Computed values

compound	symmetry	system	method	remark	result
H-terminated Si(100)-(2×1) (one H per dimer atom)	-	C atom (in C5H13AlO; bonded to 3 H and Al; one of 2 alike) of reacted AlMe2(OiPr) (inserted into a surface Si-Si bond), surface concentration Γ = 0.85 nm⁻²	r2SCAN ΔSCF on r2SCAN+rVV10 geometries	not checked against measurements; other products may be lower	core-level C 1s binding-energy shift (relative to C bonded to 3 H and Al in gaseous AlMe2(OiPr)) -1.71 eV; initial-state part of the C 1s shift (relative to C bonded to 3 H and Al in gaseous AlMe2(OiPr)) -0.15 eV; final-state (screening) part of the C 1s shift (relative to C bonded to 3 H and Al in gaseous AlMe2(OiPr)) -1.56 eV
alpha-Al2O3	R-3c, No. 167	carbon-for-oxygen substitution, charge +2, atom: C with 2 O at 1.54 to 1.60 Å and 3 Al at 2.02 to 2.14 Å, part of the defect	r2SCAN ΔSCF	such values missed their lab check; less sure, as charge may have moved towards the hole	core-level C 1s binding-energy shift (relative to C on Al's site at charge +1) -5.07 eV; final-state (screening) part of the C 1s shift (relative to C on Al's site at charge +1) -0.39 eV
bare Ru(0001) surface	-	C atom (bonded to 2 O and C) of intact adsorbed EtCOOH, surface concentration Γ = 0.99 nm⁻²	r2SCAN ΔSCF on r2SCAN+rVV10 geometries	not checked against measurements	core-level C 1s binding-energy shift (relative to C bonded to 2 O and C in gaseous EtCOOH, after adding the adsorbate-free surface's work function) -2.38 eV; initial-state part of the C 1s shift (relative to C bonded to 2 O and C in gaseous EtCOOH, after adding the adsorbate-free surface's work function) 1.65 eV; final-state (screening) part of the C 1s shift (relative to C bonded to 2 O and C in gaseous EtCOOH, after adding the adsorbate-free surface's work function) -4.03 eV
α-cristobalite SiO2(101) surface with 4.9 single silanol groups per nm²	-	C atom (in C2HO3Ru; bonded to O and Ru; one of 2 alike) of the adsorbed product of the step O-Ru(C5H5)(CO)2* + H2O → O-Ru(OH)(CO)2* + CpH (earlier: RuCpEt(CO)2 binds at O-H and loses Et as C2H6), surface concentration Γ = 0.61 nm⁻²	r2SCAN ΔSCF on r2SCAN+rVV10 geometries	not checked against measurements; the product may have lower forms; less sure, as electrons probably drifted into a level that the hole pulls down	core-level C 1s binding-energy shift (relative to C bonded to O and Ru in gaseous RuCpEt(CO)2) 1.36 eV; final-state (screening) part of the C 1s shift (relative to C bonded to O and Ru in gaseous RuCpEt(CO)2) -0.23 eV
bare Cu(111)	-	C atom (in CH3S; bonded to 3 H and S; one of 2 alike) of reacted Me2S2 (split into 2 × CH3S (on Cu)), coverage 1.14 per nm²	r2SCAN ΔSCF on r2SCAN+rVV10 geometries	not checked against measurements; other products may be lower	core-level C 1s binding-energy shift (relative to C bonded to 3 H and S in gaseous Me2S2, after adding the adsorbate-free surface's work function) -1.71 eV; initial-state part of the C 1s shift (relative to C bonded to 3 H and S in gaseous Me2S2, after adding the adsorbate-free surface's work function) 0.71 eV; final-state (screening) part of the C 1s shift (relative to C bonded to 3 H and S in gaseous Me2S2, after adding the adsorbate-free surface's work function) -2.42 eV
Ir(111)-(2×2)-O (θ = 1/4, fcc sites)	-	C atom (bonded to 2 H and 2 C; one of 2 alike) of intact adsorbed BuSH, surface concentration Γ = 0.98 nm⁻²	r2SCAN ΔSCF on r2SCAN+rVV10 geometries	not checked against measurements; the hole is probably overscreened in this small cell	core-level C 1s binding-energy shift (relative to C bonded to 2 H and 2 C in gaseous BuSH, 1.52 and 1.53 Å from its heavy neighbours, after adding the adsorbate-free surface's work function) -0.60 eV; final-state (screening) part of the C 1s shift (relative to C bonded to 2 H and 2 C in gaseous BuSH, 1.52 and 1.53 Å from its heavy neighbours, after adding the adsorbate-free surface's work function) -1.51 eV
bare Mo(110)	-	C atom (in CH3Al; bonded to 3 H and Al) of reacted AlHMe2 (split into CH3Al (on Mo), H (on Mo) and CH3 (on Mo)), coverage 0.89 per nm²	r2SCAN ΔSCF on r2SCAN+rVV10 geometries	not checked against measurements; other products may be lower; a charge-transfer final state, so the main line may lie higher	core-level C 1s binding-energy shift (relative to C bonded to 3 H and Al in gaseous AlHMe2, after adding the adsorbate-free surface's work function) -1.73 eV; final-state (screening) part of the C 1s shift (relative to C bonded to 3 H and Al in gaseous AlHMe2, after adding the adsorbate-free surface's work function) -2.16 eV
fluorinated monoclinic HfO2(-111) surface (18.3 F/nm²)	-	C atom (bonded to 3 H and C; one of 2 alike) of intact adsorbed acetylacetone (enol), surface concentration Γ = 0.76 nm⁻²	PBEsol ΔSCF on r2SCAN+rVV10 geometries	not checked against measurements; the surface is metastable, as it has a lower form; a bond of the surface opens	core-level C 1s binding-energy shift (relative to C bonded to 3 H and C in gaseous Hacac, 1.50 Å from its heavy neighbour) 1.33 eV